Calculated properties

With DFT (LDA), we obtain for Ga2Al2N3As (Cm, #8) an electronic density of states near the Fermi level (within about 0.2 eV) of 0.085 states/eV per atom.